Calculated properties

Q: What does r²SCAN give for RuRhCr₂P₄ in Pm (remark: not the ground state; doubtful: it relaxed to a cell whose proportions differ from the given one's by over 8%)?
A: The volume is 13.6 Å³ per atom.

Q: What does r²SCAN+rVV10 give for GeBiSbSe₄ in Pm?
A: The mean electron mass is 1.01 electron masses.

Q: What does r²SCAN+D3(BJ) give for Zr₄InGe in P4/mcc?
A: The density of states within about 0.4 eV of the Fermi level is 0.771 states/eV per atom.

Task: estimate the r²SCAN+SOC result for a neutral germanium antisite on the nitrogen site in Ta₃GeN in Cmcm (simulation box of 30 atoms).
Answer: density of states within about 0.4 eV of the Fermi level 0.403 states/eV per atom